DFT results

formula & symmetry & system & method & remark & result \\
\hline
hafnium & #194 & diffusion of interstitial manganese & RPBE on r2SCAN geometries & not checked against measurements & formation energy of the highest transition state for Mn migration, referenced to bulk Mn 2.07 eV \\
amorphous phase of In-Ga-Zn-O with 2:1:3 cation stoichiometry & - & In atom (bonded to 6 O at 2.11 to 2.24 Å), sample 4, generated by quenching, no defect introduced & r2SCAN with semicore states & such values missed their lab check, which had only other elements; a learned potential made the glass & ¹¹⁵In quadrupolar coupling constant C_Q -151 MHz \\
α-cristobalite SiO2(101) with 4.9 Q³ silanols/nm² & - & C atom (in C10H26MoN3O; bonded to N and 3 C; one of 2 alike) of the adsorbed product of the step O-Mo(NtBu)2(NMe2)* + H2O → O-Mo(NtBu)(NHtBu)(NMe2)(OH)* (earlier: Mo(NtBu)2(NMe2)2 binds at O-H and loses NMe2 as HNMe2), 0.61 nm⁻² coverage & r2SCAN ΔSCF on r2SCAN+rVV10 geometries & not checked against measurements; the product may have lower forms & core-level C 1s binding-energy shift (relative to C bonded to N and 3 C in gaseous Mo(NtBu)2(NMe2)2) 0.70 eV; initial-state part of the C 1s shift (relative to C bonded to N and 3 C in gaseous Mo(NtBu)2(NMe2)2) 1.06 eV; final-state (screening) part of the C 1s shift (relative to C bonded to N and 3 C in gaseous Mo(NtBu)2(NMe2)2) -0.36 eV \\
GaP (F-43m) with Si on 6.25% of the Ga sites (1.5×10²¹ cm⁻³) & - & periodic array of neutral dopants, at the undoped r2SCAN lattice, no spin-orbit coupling & TASK on r2SCAN geometries & not checked against measurements & L-valley offset from the conduction band edge in the undoped material 0.239 eV; dopant-induced change in the L-valley offset from the conduction band edge -0.059 eV; energy separation of the Γ valley from the lowest conduction band minimum in the undoped crystal 0.808 eV; Gamma-valley energy shift with respect to the CB edge due to doping 0.043 eV \\
Cl diffusion along the coincidence interface of Mo(110) with bcc Ta(110) & - & matched at 9:8 surface cells, rotated by 19.5°, Ta strained by 1.1% and 1.1% & DFT (PBEsol) & the same calculation in r2SCAN missed its lab check; an idealized interface; an atom of the conductor has entered the other material & ΔE_sub of Cl relative to the most stable Cl state there 0.00 eV \\
ordered Mg0.25Zn0.75Se & #215 & As_Zn, atomically ordered alloy, each species in equilibrium with its pure elemental phase & r2SCAN with HSE06 band edges & not checked against measurements & formation energy (E_F = E_g/2) 2.87 eV; most stable charge state with the Fermi level at midgap 1 e \\
one Na atom on free-standing pristine monolayer WSe2 in the 1H phase, under 6% biaxial tension & - & - & rev-vdW-DF2 on r2SCAN+rVV10 geometries & the same calculation in r2SCAN+rVV10 missed its lab check & binding energy at the most stable site, relative to the free atom (positive = bound) 1.35 eV; saddle-point energy for passing through, measured from the free-atom limit 1.76 eV \\
shorted metal-ferroelectric-metal structure of Pca2_1 HfO2(001) with Ti-terminated TiN(111) as top and bottom electrodes & - & 8 cation planes thick, rock-salt TiN strained to fit the film, abrupt single-domain model, polarization counted from cubic fluorite, with 1 O removed for each outermost cation at its top interface, at the bottom electrode & LDA on r2SCAN+rVV10 geometries & the same calculation in r2SCAN+rVV10 missed its lab check; electrons in the film probably pin an interface's barrier; includes any change in the interface's bonding & switching-induced shift of the electron injection barrier (P away from minus toward the electrode) -0.25 eV \\
molybdenum phosphide & #187 & diffusion of interstitial cadmium & optB86b-vdW on r2SCAN geometries & not checked against measurements & activation energy for migration within the (001) plane 1.22 eV; migration energy for three-dimensional diffusion 2.22 eV; formation energy of the highest transition state for Cd migration, referenced to bulk Cd 8.99 eV; energy of the true interstitial relative to the lowest-energy configuration, in which it occupies a host site 0.97 eV; E_m for the direct interstitial mechanism, solute never residing on a host site 1.25 eV \\
Y_Mo–V_Se complex in free-standing monolayer 2H-MoSe2 & - & - & rev-vdW-DF2 & not checked against measurements & complex binding energy (positive means attraction) for neutral pair from neutral constituents 0.69 eV \\
Al(Me-amd)(C2H5)2 adsorbed on Al-terminated NiAl(100) & - & Me-amd: N,N'-dimethylacetamidinate & rev-vdW-DF2 & a bond is so stretched that an adsorbate may be little more than its pieces & zero-point energy change on adsorption (ΔZPE) 0.02 eV; q_ads (Bader) -2.83 e; ΔΦ_ads at an area of 1.49 nm² per adsorbate -0.60 eV; maximum harmonic vibrational wavenumber of the adsorbate 3022 cm-1 \\
ScAl7N8 & Cm & Pt on Al's site, an ordered alloy, on the 2a site with 4 N neighbours at a mean 1.91 Å & HSE06 hybrid DFT & spin-orbit coupling matters here, and is left out; less sure for a partly filled d or f shell; the host's gap may be too narrow & (2+/+) thermodynamic transition level above the valence band edge 0.83 eV; (2+/+) thermodynamic transition level below the conduction band edge 4.51 eV; (+/0) thermodynamic transition level above the valence band edge 1.77 eV; (+/0) thermodynamic transition level below the conduction band edge 3.57 eV; (0/−) thermodynamic transition level above the valence band edge 2.74 eV; (0/−) thermodynamic transition level below the conduction band edge 2.61 eV \\